Calculated properties

formula & symmetry & functional & result \\
\hline
Li3In3RhO8 & R-3m & DFT-r2SCAN & hole eff. mass (ab plane) 6.3 m_e; hole effective mass along c 27 m_e \\
Ni3Cu & Cmmm & DFT-r2SCAN & 3d-projected local density of states at the Fermi level per eV per nickel atom 1.07; 3d-projected local density of states at the Fermi level per eV per copper atom 0.29 \\
BaYbI4 & P2/m & r2SCAN+rVV10 & mean atomic volume 45.4 Å3/atom \\
barium manganese fluoride (BaMnF4) & Cmc21 & r2SCAN+U & bulk-to-shear modulus ratio 2.44; longitudinal wave speed cL 4.37 km/s; shear sound velocity 2.25 km/s; average speed of sound 2.52 km/s; TD 298 K; κ_min 0.78 W/m·K \\
Li3Ca2RuO6 & C2/m & DFT-r2SCAN & conduction-band density-of-states effective mass 15 m_e; NC (300 K) 1.5e+21 cm^-3; E(next same-spin CB) − E(lowest CB) 0.00 eV; valence-band hole effective mass 6.9 m_e; hole density-of-states effective mass 8.3 m_e; NV (300 K) 6e+20 cm^-3 \\
NbV3(PO4)6 & P1 & r2SCAN+U & NV (300 K) 6.1e+20 cm^-3; VB1–VB2 splitting in the spin channel of the VBM 0.09 eV; E_VBM − E_VBM(opposite spin) 1.08 eV \\
ScMg2Pd & F-43m & DFT-r2SCAN & Mg–Mg nearest-neighbor distance 2.90 Å; shortest Sc–Mg distance 2.90 Å; shortest Sc–Pd distance 2.90 Å \\
C3H6K2N10O4 & P-1 & r2SCAN+rVV10 & a-axis hole effective mass 3.7 m_e; hole effective mass at 13° from the normal to the ac plane 34 m_e \\
CaBiTaO6 & P-31c & DFT-r2SCAN & compression modulus 98 GPa \\
LiIrCdH6 & F-43m & DFT-r2SCAN & avg. Bader vol. (Li) 3.8 Å3; avg. Bader vol. (Ir) 18.9 Å3; avg. Bader vol. (Cd) 15.6 Å3; avg. Bader vol. (H) 6.7 Å3 \\
YTe2 & C2/m & r2SCAN+rVV10 & real part ε1 of the complex permittivity for 633 nm light 13; imaginary part of the dielectric function at 633 nm 9.3 \\
Pr5C2Cl9 & P-1 & r2SCAN shifted to the HSE06 gap & static refractive index n(0) 2.30; optical dielectric constant 5.28; refractive index n (λ = 589 nm) 2.66; birefringence Δn at long wavelengths 0.295; birefringence (λ = 589 nm) 0.685; direct-transition absorption onset at α = 1 × 10⁴ cm⁻¹ 2.29 eV \\
Mn2Ni5Si & Pbam & DFT-r2SCAN & compression modulus 190 GPa \\
Mg2RhGe & P63/mmc & DFT-r2SCAN & avg. Bader vol. (Mg) 6.6 Å3; avg. Bader vol. (Rh) 33.1 Å3; avg. Bader vol. (Ge) 22.9 Å3 \\
C6H6As2Cl4N2 & P-1 & r2SCAN+rVV10 shifted to the HSE06 gap & static refractive index n(0) 1.91; optical dielectric constant 3.63; refractive index n (λ = 589 nm) 1.97; birefringence Δn at long wavelengths 0.206; birefringence (λ = 589 nm) 0.238; Abbe's number 20 \\
prilocaine (C13H20N2O) & P-1 & r2SCAN + SOC & VB spin splitting 0.00 meV; linear-in-k valence-band spin-splitting parameter 0.00 eV Å; conduction-electron spin splitting 0.00 meV; conduction band spin splitting parameter αc 0.00 eV Å \\
Rb2NpSnTe4 & P2/m & DFT-HSE06 & calculated Eg^dir 0.56 eV \\
Ba2WS5 & I4mm & r2SCAN+rVV10 & average net Bader charge per Ba atom 1.52 e; average net Bader charge per W atom 1.85 e; average net Bader charge per S atom -0.98 e \\
Ba6TeSe2S3 & C2/m & r2SCAN+rVV10 & avg. Bader vol. (Ba) 28.4 Å3; avg. Bader vol. (Te) 50.9 Å3; avg. Bader vol. (Se) 43.7 Å3; avg. Bader vol. (S) 38.8 Å3 \\
Ca3Ga4 & Immm & DFT-r2SCAN & plasma energy ħω_p 3.50 eV; rms electron group velocity at EF 4.65 ×10⁵ m/s; resistivity–mean free path product (ρλ) 20.2 ×10⁻¹⁶ Ω m²; lowest plasma frequency ωp 2.17 eV; largest intraband plasma frequency 4.56 eV; ρ0λ along the best axis 13.0 ×10⁻¹⁶ Ω m² \\
Co3Ni & Pmmn & DFT-r2SCAN & net magnetic moment μ 1.50 μ_B/atom \\
CaFeP & P4/nmm & r2SCAN+rVV10 & imaginary dielectric function ε2 (interband only) at 3 eV 7.9; imaginary dielectric function ε2 (interband only) at 5 eV 8.7 \\
Ta6W2Mo & C2/m & DFT-r2SCAN & volume-normalised absorption cross-section of a small spherical particle in water over 400–700 nm 13 μm²/μm³; volume-normalised absorption cross-section of a small spherical particle in water over 700–1350 nm 5.2 μm²/μm³ \\
CuHfF6 & Fm-3m & r2SCAN shifted to the HSE06 gap & direct-transition absorption onset at α = 10 × 10⁴ cm⁻¹ 4.63 eV; 589 nm absorption coefficient due to k-conserving transitions 0.00 per μm; ideal solar cell efficiency for a 0.5 μm thick absorber with direct absorption only 0.0 % \\
CuNiFe2Cr8S16 & R3m & r2SCAN shifted to the HSE06 gap & static refractive index n(0) 3.76; optical dielectric constant 14.1; refractive index n (λ = 589 nm) 2.62; birefringence Δn at long wavelengths 0.135; birefringence (λ = 589 nm) 0.167; direct-transition absorption onset at α = 1 × 10⁴ cm⁻¹ 1.03 eV \\
Tl2Ag2HfTe4 & C2/m & r2SCAN+rVV10 & ΔE_hull 21 meV/atom; atomization energy per atom 3.56 eV per atom; D_calc 8.34 g/cm³; SOC-corrected formation energy -0.443 eV per atom \\
CaFeSn(PO4)3 & R3c & r2SCAN+U & bulk-to-shear modulus ratio 2.27; longitudinal wave speed cL 7.76 km/s; shear sound velocity 4.09 km/s; average speed of sound 4.57 km/s; TD 577 K; κ_min 1.6 W/m·K \\
CuCr2Te4 & Fd-3m & r2SCAN+rVV10 & n(Te 5p) per atom summed over filled states 4.5; Te 5p-band center vs. EF (occupied states) -2.87 eV \\
La3Rh7Cu2 & R-3m & DFT-r2SCAN & 5d-projected local density of states at the Fermi level per eV per lanthanum atom 0.25; 4f-projected local density of states at the Fermi level per eV per lanthanum atom 0.041; 4d-projected local density of states at the Fermi level per eV per rhodium atom 0.82; 3d-projected local density of states at the Fermi level per eV per copper atom 0.26 \\
LaCl2F & C2/c & DFT-r2SCAN & mean atomic volume 24.1 Å3/atom \\
LaIrPtSn2 & P4/nmm & DFT-r2SCAN & real part ε1 of the complex permittivity for 633 nm light -3.5; imaginary part of the dielectric function at 633 nm 12 \\
PdPt4InGe & P4/mmm & DFT-r2SCAN & imaginary dielectric function ε2 (interband only) at 0.5 eV 36; imaginary dielectric function ε2 (interband only) at 0.75 eV 24; imaginary dielectric function ε2 (interband only) at 1 eV 46; imaginary dielectric function ε2 (interband only) at 1.25 eV 55; imaginary dielectric function ε2 (interband only) at 1.5 eV 30; imaginary dielectric function ε2 (interband only) at 2 eV 22 \\